Calculated properties

Nb on Ge's site in diamond-cubic Ge (Fd-3m) (net spin 1 μB at charge 0 and 2 μB at charge -1) was studied in r²SCAN (remark: one charge would lose its carrier to a band), where its configuration coordinate displacement ΔQ for the 0/-1 transition equals 0.98 amu^½ Å and its max. atomic displacement, 0/-1 equals 0.02 Å.

The point defect C$_\text{i}$ in monoclinic HfO$_{2}$ (P2$_{1}$/c) (net spin moment: 1 μB for charge -3, 0 μB for charge -4, metastable defect configuration for charge -3) was studied in HISS (remark: one charge is never the lowest (negative U); the same atoms are lower as another defect; an unsure charge correction), where its configuration coordinate displacement ΔQ for the -3/-4 transition equals 4.00 amu^½ Å and its max. atomic displacement, -3/-4 equals 0.26 Å.

Within HSE06, the point defect V$_\text{Si}$ in β-Si$_{3}$N$_{4}$ (M$_{tot}$ = 2 μ_B at q = 0, M$_{tot}$ = 1 μ_B at q = -1) is found to have a configuration coordinate displacement ΔQ for the 0/-1 transition of 1.01 amu^½ Å and a max. atomic displacement, 0/-1 of 0.10 Å.

Within r²SCAN, the point defect Pt$_\text{Hf}$ in HfZrO$_{4}$ (Pc) (M$_{tot}$ = 1 μ_B at q = +1, M$_{tot}$ = 0 μ_B at q = 0) is found to have a configuration coordinate displacement ΔQ for the +1/0 transition of 1.96 amu^½ Å and a max. atomic displacement, +1/0 of 0.14 Å.

Within HISS, the point defect Pt$_\text{Si}$ in 4H-SiC (Si(h) site, total magnetization 1 μ_B (q = +1) and 2 μ_B (q = 0)) (remark: the spin is unsure) is found to have a configuration coordinate displacement ΔQ for the +1/0 transition of 0.85 amu^½ Å and a max. atomic displacement, +1/0 of 0.08 Å.

Interstitial Mo in wurtzite GaN (P63mc) (net spin 3 μB at charge +3 and 2 μB at charge +2) was studied in HSE06, where its configuration coordinate displacement ΔQ for the +3/+2 transition equals 2.32 amu^½ Å and its max. atomic displacement, +3/+2 equals 0.22 Å.

near-interface V_O for SiO$_{2}$ on the polar c-plane faces of 4H-SiC (0.9 Å inside the amorphous SiO$_{2}$ layer from interface 1, which it forms with the Si face ((0001)) of 4H-SiC, at a site with 2 bonds to Si) was studied in HSE06 (remark: one site in one model; this method missed its lab check; includes rebonding), where its configuration coordinate displacement ΔQ for the +2/0 transition equals 10.3 amu^½ Å.

Within DD-r2SCAN, a Pd$_\text{Si}$-H$_\text{i}$ pair in diamond cubic Si (M$_{tot}$ = 0 μ_B at q = +1, M$_{tot}$ = 1 μ_B at q = 0) is found to have a configuration coordinate displacement ΔQ for the +1/0 transition of 2.04 amu^½ Å and a max. atomic displacement, +1/0 of 0.39 Å.